According to DFT-r2SCAN, a titanium-for-hafnium substitution (Ti_Hf) in ordered Hf0.5Zr0.5O2 (space group Pc, #7) (ordered alloy, ground-state structure in each charge state) (remark: the supercell may bias an open shell's anisotropy; not checked against measurements) has a gradient of formation energy against tensile biaxial strain, (001) plane, charge -2, p-type limit (EF at VBM) of -27 meV/% and a dE_f/dε (uniaxial stress ∥ [100], tensile ε > 0, q = -2, EF = E_VBM) of 41 meV/%. At the r2SCAN+rVV10 level, a C atom (bonded to 3 H and N; one of 6 alike) of intact adsorbed HfCp(NMe2)3 on bare CoSi2(111), ending in a Si-Co-Si trilayer (coverage 0.91 per nm²) shows a bond length d(C-H) of 1.09 Å, a bond length d(C-N) of 1.48 Å and a height above the topmost non-hydrogen atom of the adsorbate-free surface of 2.5 Å.